| formula | space group | system | functional | remark | work function [eV] |
|---|---|---|---|---|---|
| BaCuSi | P4/nmm | (100) surface, 6.2 Å film | r2SCAN+SOC | doubtful | 2.2 |